DFT results

According to PBEsol+DMFT, a cadmium atom occupying a manganese lattice site (Cd_Mn) (next to 4 Mn and 4 Si) in trimanganese silicide (Mn3Si) [Fm-3m, cubic] (1-in-24 replacement) has a largest long-lived d-shell local moment in the paramagnetic state of 2.295 μB and a largest instantaneous d-shell magnetic moment of 2.744 μB. According to PBEsol+DMFT, the (110) surface of ZrIrNiAl [F-43m] (4.4 Å film) has a largest long-lived d-shell local moment in the paramagnetic state of 0.054 μB, a largest instantaneous d-shell magnetic moment of 1.012 μB and a quasiparticle mass renormalisation of 1.087. According to PBEsol+DMFT, RbNiC2N2Br [I4/mmm, tetragonal] has a largest long-lived d-shell local moment in the paramagnetic state of 1.778 μB and a largest instantaneous d-shell magnetic moment of 1.856 μB. According to PBEsol+DMFT, a bismuth atom occupying an iron lattice site (Bi_Fe) in L12 Fe3Ge (doped with 4.17% bismuth) has a largest long-lived d-shell local moment in the paramagnetic state of 1.998 μB and a largest instantaneous d-shell magnetic moment of 2.439 μB.